Simulation summary

compound	case	method	remark	result
W(001)/orthorhombic Hf0.5Zr0.5O2/W(001) stack	model's 20 Zr atoms bonded to seven O in the orthorhombic Hf0.5Zr0.5O2 in a stack	PBEsol on r2SCAN geometries	atoms' shifts narrowly missed their lab check; one small model of the interface; the shift's zero is unsure by a few tenths of an eV	mean initial-state Zr 3d binding-energy shift (relative to the mean line 3 to 5.5 Å from the metal in the orthorhombic Hf0.5Zr0.5O2) 0.10 eV; lowest initial-state Zr 3d binding-energy shift (relative to the mean line 3 to 5.5 Å from the metal in the orthorhombic Hf0.5Zr0.5O2) -0.36 eV; highest initial-state Zr 3d binding-energy shift (relative to the mean line 3 to 5.5 Å from the metal in the orthorhombic Hf0.5Zr0.5O2) 0.45 eV
amorphous ZrO2 on amorphous Al2O3	model's 15 Zr atoms bonded to six O in the amorphous ZrO2 in a stack	PBEsol on HSE06 geometries	atoms' shifts narrowly missed their lab check; one small model of the interface	site-averaged Zr 3d XPS binding energy shift from the mean peak position inside the amorphous ZrO2 (initial-state approximation) -0.10 eV; minimum initial-state Zr 3d core-level shift relative to the mean line inside the amorphous ZrO2 -0.35 eV; maximum initial-state Zr 3d core-level shift relative to the mean line inside the amorphous ZrO2 0.06 eV
sandwich of non-crystalline ZrO2 between TiN(001) slabs (oxygen content raised by 5.2 atoms per nm²)	model's 8 Zr atoms bonded to six O in the amorphous ZrO2 in a stack	PBEsol on r2SCAN geometries	atoms' shifts narrowly missed their lab check; one small model of the interface; the shift's zero is unsure by a few tenths of an eV	Zr 3d ΔBE (initial state, mean) vs. the a-ZrO2 average at 3–5.5 Å from the metal -0.10 eV; lowest zirconium 3d core-level binding-energy shift (initial state) from the average over the amorphous ZrO2 region 3 to 5.5 Å from the metal -0.56 eV; highest Zr 3d binding energy shift in the initial-state approximation, relative to the average binding energy in amorphous ZrO2 at 3–5.5 Å from the metal 0.31 eV